Calculations on AlMnCoO$_4$ (space group P4$_1$22, no. 91) with r2SCAN+U yield a formation energy of -2.27 eV/atom.
With r2SCAN, we obtain for Ga$_2$AuPtLa (space group P4/nmm, no. 129) a formation energy of -0.90 eV/atom.
Calculations on CsRb2YI6 (space group R3) with r2SCAN+rVV10 yield a formation energy of -1.67 eV/atom.
Calculations on GaIn$_2$NaF$_6$ (space group Fm$\bar{3}$m, no. 225) with r2SCAN yield a formation energy of -2.50 eV/atom.
Calculations on Au$_3$Ca$_4$As (space group I4/mmm, no. 139) with r2SCAN yield a formation energy of -0.94 eV/atom.
With r2SCAN, we obtain for MgNiSb (space group Pnma) a formation energy of -0.33 eV/atom.
Calculations on VBiKBr$_6$ (space group P$\bar{3}$1c, no. 163) with r2SCAN+U+rVV10 yield a formation energy of -1.20 eV/atom.
With r2SCAN, we obtain for Zn9GaAl2 (space group P4/mmm) a formation energy of 0.05 eV/atom.
Calculations on Mg3PdGa3Si2 (space group P-62m) with r2SCAN yield a formation energy of -0.26 eV/atom.
With r2SCAN+rVV10, we obtain for C$_{20}$H$_{24}$CuN$_{18}$O$_8$ (space group P$\bar{1}$, no. 2) a formation energy of -0.08 eV/atom.
Calculations on Ga$_4$Zn$_3$IrSr$_2$ (space group P$\bar{4}$m2, no. 115) with r2SCAN yield a formation energy of -0.43 eV/atom.
Calculations on C$_{14}$H$_{18}$N$_{12}$NiO$_8$ (space group P$\bar{1}$, no. 2) with r2SCAN+rVV10 yield a formation energy of -0.32 eV/atom.
With r2SCAN, we obtain for Al$_2$Pt$_3$Mn (space group Imma, no. 74) a formation energy of -0.95 eV/atom.
With r2SCAN, we obtain for Ni$_4$MgSc$_3$ (space group R$\bar{3}$m, no. 166) a formation energy of -0.39 eV/atom.
With r2SCAN, we obtain for Y$_2$LaS$_3$ (space group P$\bar{3}$m1, no. 164) a formation energy of -2.33 eV/atom.
With r2SCAN, we obtain for Zn3(PO4)2 (space group P21/c) a formation energy of -2.12 eV/atom. As measured, Zn3(PO4)2 (phase not stated) has a formation enthalpy of -2899.5 kJ/mol (298 K).